At the DFT-HSE06 level, Li2InAlS4 (I-4) shows a calculated band gap of 4.08 eV. At the r²SCAN+U level, NaLiUF8 (I-4) shows a magnetic moment per atom of 0.00 μ_B/atom. According to r²SCAN+rVV10, tetraphosphorus triselenide (R3) has a formation energy from the elements of -0.01 eV per atom. At the DFT-PBE level, Sb₂SiO₅ (P4̄2₁m) shows a formation energy from the elements of -1.78 eV per atom. At the DFT-PBE level, sodium tetrachloroberyllate (Fd3̄m) shows a calculated smallest direct band-gap energy E_g,dir of 4.95 eV. At the r²SCAN+U level, VMoO5 (P4/n) shows a magnetic moment per atom of 0.00 μ_B/atom. According to rev-vdW-DF2, PSI (P2₁/c) has a formation energy from the elements of -0.13 eV per atom. At the r²SCAN+rVV10 level, CaBi₂S₄ (R3̄m) shows a magnetic moment per atom of 0.00 μ_B/atom. According to PBE force theorem, VMnNi2Sb2 (I-42d) (transition: Curie) has a θ_CW (magnetic force theorem) of 467 K, an energy width of the spin-wave dispersion within the force-theorem approach of 210 meV and a magnon stiffness calculated with the force theorem of 326 meV Å². According to r²SCAN+U, CoFeO₃ (C2/m) has a D_calc of 5.01 g/cc and an energy relative to competing phases of 76 meV/atom. According to DFT-r2SCAN, EuB₂O₃F₂ (Pnc2) has a calculated smallest direct band-gap energy E_g,dir of 2.46 eV. According to DFT-HSE06, YBS3 (Pna21) has a calculated band gap of 3.30 eV.